Simulation summary

compound; space group; system; experiment; method; result
m-HfO2 (001); -; 5.2 Å thick; HfO2 (phase not stated): electron affinity 2.7 eV; optB88-vdW; electron affinity χ 3.24 eV
FePt (11-20); R-3m; 4.0 Å thick; -; PBEsol; surface energy per unit area 2.33 J/m^2
ZB InP; -; -; bulk modulus 71.1 GPa (zincblende, single crystal, 300 K, from measured elastic constants, ultrasonic wave velocities); GFN1-xTB (tight binding); bulk elastic modulus 68 GPa
TaMoSe4; Pmmn; -; -; r2SCAN+rVV10; calculated band gap Eg 0.00 eV